Computed values

## YSbF8 [P21/m]
r²SCAN results
Sb–F nearest-neighbor distance: 1.85 Å
Y–F nearest-neighbor distance: 2.19 Å